Calculated properties

compound; space group; method; remark; energy of mixing from Sc2ZrIn and Sc2HfIn in the P4/mmm structure [meV/atom]
Sc4HfZrIn2; I4/mmm; LAK; doubtful: it includes the strain energy of another functional's geometry; 1.122